Simulation summary

amorphous Ga-Zn oxide (Ga:Zn = 5:1), O atom (bonded to 2 Ga and 1 Zn; 2.35 Å from the defect) at interstitial H (charge -1; as H on metal; nearest metals Ga at 1.6 Å, Ga at 2.6 Å, Ga at 2.7 Å, Ga at 2.8 Å and Zn at 2.9 Å)
functional: LAK on r2SCAN geometries
remark: such values missed their lab check; a learned potential made the glass; usually not the lowest form at this charge
oxygen-17 quadrupolar coupling C_Q: 4.75 MHz

CH3CCH on Al/Ni-terminated NiAl(110) with 5.3 preadsorbed Al(CH3) per nm², 0.94 nm² cell
functional: rev-vdW-DF2
Bader charge on the adsorbate (net): -1.55 e
adsorption-induced work function shift Δφ: -0.21 eV
highest unscaled harmonic adsorbate frequency ω_max: 3002 1/cm